DFT results

the Al8Sr14Ge3(01-12) surface (R-3, no. 148) (terminated by half a layer of Sr over Al, from the bulk band edges) was studied in HSE06, where its EA equals 2.8 eV.